Simulation summary

formula; space group; system; method; result
Ca1 F4 Pd1; I4/mcm; -; r2SCAN; volume per atom 13.4 Å^3/atom
BiF3 (bismuth(III) fluoride); P-3c1; (10-10) facet, top layer F, then BiF, F, F and BiF, from the bulk band edges; HSE06; ionization energy 8.61 eV
TiN (titanium(III) nitride); -; v_{Ti}-mediated Ta_{Ti} diffusion; r2SCAN; "migration barrier for 3D percolation 4.84 eV; highest saddle-point energy for solute jumps 4.84 eV"
ordered AgCd0.5Zn1.5GaS4 (011); P1; top layer AgS, then CdS, from the bulk band edges; r2SCAN; ionization energy 6.14 eV